Computed values

With r2SCAN, we obtain for lead replacing aluminum (10-fold site) in monoclinic Al8LaMn4 (No. 12) (sublattice concentration 1/16) (remark: not the ground state) a density of states within about 0.4 eV of the Fermi level of 0.522 states/eV per atom, a spin polarisation near the Fermi level of -36.69 %, a net spin moment of the cell of 23.34 μB and a largest spin moment on one atom of 3.221 μB.
With r²SCAN+D3(BJ), we obtain for indium replacing germanium in tetragonal Ge2Hf2Pd (No. 127) (sublattice concentration 1/12) a density of states within about 0.4 eV of the Fermi level of 0.385 states/eV per atom.